Q: What does r²SCAN give for PbGaF5 (C2/c)?
A: The distance to the convex hull is 37 meV per atom, the cohesive energy is 4.18 eV/atom, the ρ is 5.81 g cm⁻³ and the formation energy with SOC is -2.690 eV/atom.

Q: What does r²SCAN give for Zr4Nb2C3P3 (C2/c)?
A: The average QTAIM atomic volume of Zr is 12.3 Å³, the average QTAIM atomic volume of Nb is 12.8 Å³, the average QTAIM atomic volume of C is 14.1 Å³ and the average QTAIM atomic volume of P is 20.9 Å³.